detailed balance with unit sticking on RPBE//rev-vdW-DF2 gives O2 adsorbed on Si-terminated C54-TiSi2(111) (remark: the same calculation in rev-vdW-DF2 missed its lab check on binding energies; some starts fell apart, so it may be short-lived) a log₁₀ of the desorption rate coefficient in s⁻¹ at 200 °C of -2.4, a log₁₀ of the desorption rate coefficient in s⁻¹ at 300 °C of 0.8 and a log₁₀ of the desorption rate coefficient in s⁻¹ at 400 °C of 3.0.

r2SCAN+rVV10 predicts that the band of the antisymmetric deformation of SiH3 bonded to Ge (mixed with the antisymmetric deformation of SiH3 bonded to Si; 2 modes per cell) at the reacting site after the step Si2H6(g) → SiH3* + SiH3* (at the two atoms of one dimer (bare Si and bare Ge)) on otherwise H-passivated Si(001)-(2×1) surface (in-plane cell area of 2.4 nm²) (remark: the product may have lower forms) has an ω_harm (intensity-weighted mean) of 937 cm-1 and a harmonic frequency ω of the deuterated analog (D for H) of 672 cm-1.

ωB97M-V//ωB97X-D3(BJ) predicts that gaseous ZrEtCl2 (name: dichloro(ethyl)zirconium) (remark: a ground state's spin is unsure) has a Zr 4d character of the added electron's orbital after structural rearrangement of the anion of 63 %, a Zr 5s character of the added electron's orbital after structural rearrangement of the anion of 33 %, a proportion of the rearranged anion's extra-electron orbital not accounted for by shells occupied in the isolated atoms of 4 % and an excess-electron orbital RMS radius, rearranged anion of 2.0 Å.

RPBE//rev-vdW-DF2 gives N(CH3)3/Ir(111) (remark: the same calculation in rev-vdW-DF2 missed its lab check) a ΔE_ads (negative for stable adsorption) of -0.16 eV and a formation energy (gas-phase references: CH4, NH3, H2) of 3.01 eV.

r2SCAN + a Boltzmann size-effect model predicts that CrB-type molybdenum monoboride ((010) single crystal, in-plane transport perpendicular to [001], fully diffuse surface scattering (p = 0)) (remark: not checked against measurements; its bulk resistivity comes from a calculation that missed its lab check) has a ρ(295 K) of a square wire, w = h = 5 nm of 38.0 μΩ-cm, a ρ(295 K) of a square wire, w = h = 10 nm of 26.8 μΩ-cm and a ρ(295 K) of a square wire, w = h = 20 nm of 21.3 μΩ-cm.

HSE06 on r2SCAN geometries gives an O atom (bonded to 4 In; 1.81 Å from the defect) at an O vacancy holding one H (charge +1; as H on metal; the missing O was bonded to 4 In; nearest metals In at 2.1 Å, In at 2.2 Å, In at 2.3 Å, In at 2.6 Å and In at 3.5 Å) in amorphous mixed oxide of indium, gallium and zinc in the atomic proportions 10:1:1 (remark: such values missed their lab check; a learned potential made the glass; the sign means little, as η is near 1) a ¹⁷O QCC (C_Q) of -2.67 MHz.

rev-vdW-DF2 gives the elementary step HCOOH* → HCOO* + H* on Mo(110) precovered with 2.3 cyclopentadienyl groups per nm² (in-plane cell area 1.75 nm²) (remark: this method missed its lab check on clean surfaces' barriers; the clean surface's cell may differ in width) a transition-state destabilisation relative to the clean surface, both energies referenced to the gas (positive = less stable) of -0.07 eV.

r2SCAN+rVV10//rev-vdW-DF2 predicts that the reaction NH3* + O* → NH2* + OH* on Ru(0001) precovered with 5.9 O per nm² (1.02 nm² cell) (remark: the same calculation in rev-vdW-DF2 missed its lab check on clean surfaces' barriers) has a transition-state energy relative to the separately adsorbed reactants of 1.27 eV, an activation barrier for the back reaction starting from separately adsorbed products of 0.28 eV and a transition-state destabilisation relative to the clean surface, both energies referenced to the gas (positive = less stable) of 0.40 eV.

transition-state theory on rev-vdW-DF2 on r2SCAN+rVV10 geometries gives one HCl molecule in porous organosilica glass (SiCOH) with Me/Si = 2/3 (simulation cell: Si27C18O45H54) (remark: not checked against measurements; the glass is a bond-switching model; uncertain by an order of magnitude or more; a real film may be far more permeable; in some cells a lower path may be missing, or the top is approximate, as no saddle converged, or the gas only turns or shifts at the saddle) a 5-cell median of log₁₀ permeability at 200 °C in the dilute limit, with permeability in mol·m/(m²·s·Pa) of -11.2 and a 5-cell median of log₁₀ permeability at 400 °C in the dilute limit, with permeability in mol·m/(m²·s·Pa) of -11.7.

one-shot HSE06 on r2SCAN+rVV10 orbitals and geometries gives a free-standing (112) film of 8 cation layers cut from tetragonal (P42/nmc) ZrO2 (indexed on a 3.6 × 3.6 × 5.2 Å cell, at +1.5% biaxial strain, bare) (remark: this method missed its lab check; it may have no barrier to the lower form; only metastable; the k-mesh can miss a band edge) an ionisation energy I from bulk E_v (mean of top and bottom faces) of 7.74 eV.

LAK on r2SCAN geometries predicts that an In atom (neighbours O at 2.06, 2.11, 2.13, 2.13 and 2.15 Å; nearest metal Ga at 3.10 Å; 2.54 Å from the defect) at an O vacancy (charge +1; the missing O was bonded to 3 In and 1 Ga; nearest metals In at 2.0 Å, In at 2.3 Å, In at 2.5 Å, Ga at 2.7 Å and Zn at 3.5 Å) in amorphous InGaZnO4 of low density (4.75 g/cm³) (remark: a learned potential made the glass; this form is never the stable one in HSE06) has a s-projected atomic spin population (PAW sphere) of 0.001 electrons, an on-site p spin magnetisation within the PAW radius of 0.000 electrons and an atomic d spin population ρ_d within the PAW radius of 0.001 electrons.

B3LYP-D4/C-PCM with no outer waters predicts that the aqueous [InF(OH)(H2O)4]⁺ ion (singlet with an octahedral ligand arrangement) has a r(In–F) of 2.050 Å, an In–OH bond length of 2.058 Å, a shortest In–OH2 bond length of 2.259 Å and a longest In–O(aqua) distance of 2.289 Å.

RPBE//rev-vdW-DF2 gives the reaction CCHCHCCHC* → CCHCHC* + CHC* on Rh(111) precovered with 6.0 O per nm² (1.01 nm² cell) (remark: not checked against measurements) a ΔE_rxn (species adsorbed separately) of 1.15 eV.

B3LYP-D4/C-PCM with 12 explicit outer waters predicts that the [In(SO4)(OH)(H2O)4] species in an aqueous medium (octahedral, singlet, ligand bound by 1 sulfuryl O; ligand, in any protonation state: sulfate) has a mean bond length from In to the ligand's sulfuryl O of 2.212 Å, a ⟨r(In–O_OH)⟩ of 2.099 Å, a mean In–O(aqua) distance of 2.221 Å, a number of H-bonds donated by the solute to the outer waters of 6 and a number of H-bonds accepted by the solute from the outer waters of 6.

RPBE gives a W_Cu center in copper (Cu) (remark: the same calculation in PBEsol missed its lab check) an isotropic elastic dipole (positive for lattice expansion) of 4.0 eV.

PBEsol + defect scattering theory predicts that Hf on Al's site in Al3Sc (space group Pm-3m) (remark: not checked against measurements) has a residual resistivity per atomic percent in the dilute limit of 31.0 μΩ cm per at.%.

PBE0-D3(BJ)//ωB97X-D3(BJ) gives gaseous GaH(NH2)2 (name: diamidohydridogallium) (remark: not checked against measurements) an adiabatic ionization potential of 8.75 eV.

rev-vdW-DF2//r2SCAN+rVV10 gives the reaction Ru(dmbd)(CO)3 → Ru(dmbd)(CO)2* + CO (Ru(dmbd)(CO)3 = tricarbonyl(2,3-dimethylbutadiene)ruthenium) at a full inhibitor layer of acetylacetone (enol) (bound by Hacac + NH2* → C5H7O2* + NH3; 3.4 per nm²), less one molecule per cell, on amorphous Si3N4 surface with 4.3 NH2 nm⁻² and 4.3 NH nm⁻² (A = 1.16 nm² per cell) (remark: not checked against measurements; a higher saddle may lie on the way; a spectator ligand has slipped on or left its metal; from a constrained structure, not a true saddle; its edge-sharing tetrahedra may be unusually reactive; one patch of a glass that a learned potential made; the constraint may raise the top; the slab has a lower form; the true top may be higher) a transition-state level, with the zero of energy at the separated reactants of 3.17 eV, an E_a from the adsorbed state of 3.88 eV and a transition-state destabilization by the inhibitor (positive if raised), inhibited minus uninhibited surface at their respective best sites of 2.13 eV.

transition-state theory with Eckart tunneling on ωB97M-V//ωB97X-D3(BJ) predicts that the gas-phase abstraction IrCl3 + CH3 → IrCl2 + CH3Cl (remark: not checked against measurements; overstated, as the saddle lies below the reactants; strong spin-orbit coupling is left out) has a log10 of the reaction efficiency k/k_coll at 100 °C in the high-pressure limit of -4.3, a log10 of the reaction efficiency k/k_coll at 200 °C in the high-pressure limit of -4.4, a log10 of the reaction efficiency k/k_coll at 300 °C in the high-pressure limit of -4.5 and a log10 of the reaction efficiency k/k_coll at 400 °C in the high-pressure limit of -4.5.

r2SCAN+rVV10 predicts that the band of the Mo-O stretch of O bonded to two Al and Mo (mixed with the skeletal bend at Al bonded to six O; one mode per cell) at the reacting site after the step O-H* + MoOCl4 → O-MoOCl3* + HCl on α-Al2O3(0001) (hydroxylated, bridging OH: 15.3 nm⁻²) (in-plane cell area of 1.4 nm²) (remark: the product may have lower forms) has a d_avg of the bonds involved in the stretching mode of 1.877 Å and a longitudinal Cartesian force constant between the bonded atoms of 17.5 eV/Å².

rev-vdW-DF2 predicts that the reaction Co(EtCp)2(g) + SiHCl3(g) → CoSi(s) + 2 cyclo[C(CHCH3)CHCHCHCH](g) + 3 HCl(g) (remark: this method missed its lab check, putting depositions too far uphill) has a ZPE-uncorrected reaction energy (electronic energies only) of 3.04 eV, a reaction Gibbs energy at 200 °C with all gaseous species at partial pressures of 1 bar of 0.64 eV, a reaction Gibbs energy at 300 °C with all gaseous species at partial pressures of 1 bar of 0.20 eV and a reaction Gibbs energy at 400 °C with all gaseous species at partial pressures of 1 bar of -0.24 eV.

HSE06 on r2SCAN+rVV10 geometries predicts that an unsupported (001) nanosheet comprising 6 cationic layers of orthorhombic Pca21-HfO2 (polar axis c, in-plane lattice relaxed, with areas as cut, with 1 × (OH⁻ added on the positive face and H⁺ added on the negative face) per 26 Å² cell) (remark: this method missed its lab check; sensitive to the arrangement of H; the k-mesh can miss a band edge) has an ionisation energy I from bulk E_v at the surface with positive bound charge of 7.62 eV and an ionisation energy I from bulk E_v at the surface with negative bound charge of 7.43 eV.

HISS predicts that an O vacancy decorated with NH near the interface of amorphous Al2O3 on amorphous InGa3Zn2O8 (depth in a-Al2O3 = 0.7 Å, relative to interface 1) (remark: one site in one model; a lower structure may be missing; includes a wider rearrangement of the stack; not checked against measurements) has a passivation energy relative to N2 and H2 molecular reservoirs (negative = exothermic), E_F at midgap of amorphous InGa3Zn2O8 of 1.41 eV and an energy change on passivating with NH3 and liberating H2 (negative if exothermic), E_F at mid-gap of amorphous InGa3Zn2O8 of 2.64 eV.

HSE06 gives v_Si-Ti_Si in 4H-carborundum (4H polytype, charge -2, spin 1, on the hexagonal site of Si and the quasi-cubic site of Si, about Cs symmetry, nucleus: Si with 4 C at 1.84 to 1.91 Å, 3.65 Å from the atom with the most spin) (remark: the isotropic part lacks core polarization) a ²⁹Si principal hyperfine coupling constant (smallest in magnitude) of 12.1 MHz, a ²⁹Si hyperfine parameter A_2 (principal values ordered by magnitude) of 12.2 MHz and a largest-magnitude principal value of the ²⁹Si hyperfine tensor of 12.5 MHz.

ωB97M-V/C-PCM//B3LYP-D4 predicts that the transformation of H2O plus Ga(OH)2(NH2)(H2O) into NH3 plus Ga(OH)3(H2O) under aqueous conditions (1 mol dm⁻³ in pure water, undissociated forms, no explicit solvent) (remark: checked against only a few measurements) has a Δ_rG(25 °C) of 37.9 kJ/mol.

HSE06 gives Br on Te's site in free-standing monolayer GaTe (remark: such sites, shapes and spins missed their lab check) a net spin magnetic moment (q = -1) of 0.0 Bohr magnetons, a nearest-neighbour Br–Ga distance in charge state -1 of 2.55 Å and a Q_B(Br) at q = -1 of -0.57 e.

r2SCAN with semicore states predicts that an O atom (bonded to 4 In at 2.10 to 2.36 Å) in amorphous In2O3 (defect-free, quenched sample 4) (remark: such values missed their lab check; a learned potential made the glass) has a ¹⁷O QCC (C_Q) of 2.55 MHz.

scalar-relativistic Hartree-Fock predicts that an isolated He⁰–He⁰ atom pair (lowest electronic state found, relative to the separated-atom limit) (remark: the same calculation in r2SCAN missed its lab check on noble gases' repulsion below 80 eV) has an interaction energy at a separation of 2 Å of 0.062 eV and an interaction energy at a separation of 2.2 Å of 0.025 eV.

PBEsol predicts that cubic magnesium monoxide (MgO) (space group No. 225) ((110)[001] shear loading, all other σ_ij = 0) (remark: not checked against measurements; in r2SCAN an instability sets in before the peak) has an engineering shear strain at peak shear stress of 33.5 %.

harmonic transition-state theory on r2SCAN+rVV10//rev-vdW-DF2 gives the breakdown of surface-bound Al(CH3CH(CH3)O)(C2H5)2 into Al(C2H5)2 and CH3CH(CH3)O adsorbates on the aluminum-terminated (110) face of γ-phase TiAl (remark: the same calculation in rev-vdW-DF2 missed its lab check on barriers; the slab's lower magnetic state isn't used; a reactant or product has no intact minimum) a base-10 logarithm of the forward reaction rate constant in s⁻¹ at 200 °C of 3.7, a base-10 logarithm of the forward reaction rate constant in s⁻¹ at 300 °C of 5.3, a base-10 logarithm of the forward reaction rate constant in s⁻¹ at 400 °C of 6.5 and a log10 of the reactive uptake coefficient per gas-surface collision at T = 300 °C of 0.0.

transition-state theory on HSE06-D3(BJ)//r2SCAN+rVV10 gives the reaction O-[C3H9Si]* + Ru(EtCp)2 → O-Ru(EtCp)* + [C3H9Si]EtCp (Ru(EtCp)2 = bis(ethylcyclopentadienyl)ruthenium) at a full inhibitor layer of (diethylamino)trimethylsilane (bound by SiMe3(NEt2) + H* → SiC3H9* + C4H11N; 0.7 per nm²) on SiOCH model surface of methylated a-SiO2 (2.8 Si-CH3/nm², 1.4 OH/nm²) (supercell area 1.45 nm², p_gas = 10 Pa) (remark: not checked against measurements; from a constrained structure, not a true saddle; one patch of a glass that a learned potential made; the final products' energy is unknown; the slab may have a lower form; with estimated vibrations) a log10 of net reaction events per site per second at 150 °C, disregarding competing reactions of -46.9, a log10 of net reaction events per site per second at 250 °C, disregarding competing reactions of -38.2 and a log10 of net reaction events per site per second at 350 °C, disregarding competing reactions of -32.2.

r2SCAN gives an In atom (neighbours O at 1.99, 2.07, 2.13 and 2.27 Å; nearest metal Ga at 3.00 Å; 2.29 Å from the defect) at an O vacancy (charge +1; the missing O was bonded to 4 In; nearest metals In at 2.2 Å, In at 2.3 Å, In at 2.3 Å, Ga at 3.3 Å and Ga at 3.6 Å) in amorphous oxide of In and Ga in the atomic ratio 1:2 (remark: a learned potential made the glass; it may ionize in a larger cell; this form is never the stable one in HSE06) a s-projected atomic spin population (PAW sphere) of 0.040 electrons, an on-site p spin magnetisation within the PAW radius of 0.024 electrons and an atomic d spin population ρ_d within the PAW radius of 0.008 electrons.